First-principles data

crystal	space group	system	functional	remark	E_f [eV]
ordered W0.25Mo0.75Se2	Pmm2	v_Se× defect (site 1 of 4), 24-atom cell, from the pure elements	r²SCAN	doubtful: it includes the strain energy of another functional's geometry	2.99
tetragonal PbTiO3	-	v_Pb× defect, under +0.5% of biaxial strain in the (001) plane, 30-atom cell, from the pure elements	rSCAN	doubtful: it includes the strain energy of another functional's geometry	5.42
CdHg4S5	I-4m2	neutral S vacancy (site 3 of 3), 30-atom cell, from the pure elements	MACE-MPA-0+D3(BJ) (machine-learned potential)	-	1.93
ScGe2NbO8	I-4	v_O× defect (site 1 of 2), 24-atom cell, from the pure elements	optB88-vdW	doubtful: it includes the strain energy of another functional's geometry	3.62
ordered Mg0.5Cd0.5Ag	Fm-3m	v_Mg× defect, 32-atom cell, from the pure elements	SevenNet-l3i5 (machine-learned potential)	-	1.12
ordered Sc0.4In0.4Ga0.2N	Cm	N_i× defect, 30-atom cell, from the pure elements	MACE-MPA-0 (machine-learned potential)	-	2.16
rock-salt CsF	-	v_Cs× defect, 32-atom cell, F-rich	GGA-PBEsol	-	0.00
VSe2	P-3m1	neutral B interstitial, under +1.5% of biaxial strain in the (0001) plane, 24-atom cell, V-rich	SevenNet-0 (machine-learned potential)	doubtful: it includes the strain energy of another functional's geometry	0.46
ScCu3Se3	R-3	Se_i× defect, 28-atom cell, from the pure elements	GGA-PBEsol	-	1.86
wolframite InTaO4	P2/c	v_O× defect (next to 1 In and 2 Ta), 24-atom cell, from the pure elements	r²SCAN	-	4.89
LiAgAu2I8	P-1	v_Au× defect (site 2 of 2), 24-atom cell, from the pure elements	PBE+D3(BJ)	-	1.07
Zr4Ru2N	Fd-3m	O_i× defect, 28-atom cell, from the pure elements	LAK	doubtful: it includes the strain energy of another functional's geometry	-4.91
CuCrS2	R3m	neutral S-on-Cu antisite, under +3% of biaxial strain in the (0001) plane, 28-atom cell, from the pure elements	r²SCAN	doubtful: it includes the strain energy of another functional's geometry	2.19
HfPtSe2Te2	-	v_Te× defect (next to 1 Hf and 2 Pt) in a sheet, 36-atom cell, from the pure elements	GGA-PBE	doubtful: it includes the strain energy of another functional's geometry	0.98
Zr2W2C3	R3m	C_i× defect, 28-atom cell, from the pure elements	r²SCAN	-	0.25
ordered Zn0.5Cd0.5CO3	R-3	v_C× defect, 40-atom cell, from the pure elements	DFT-LDA	doubtful: it includes the strain energy of another functional's geometry	9.70